{"compound": "BeMg3O4", "space_group": "Cm, monoclinic", "method": "MACE-MPA-0 (machine-learned potential)", "remark": "doubtful: the cell and its end members may not have kept one structure", "mixing enthalpy with respect to P63mc BeO and P63mc MgO [meV per atom]": 103.2}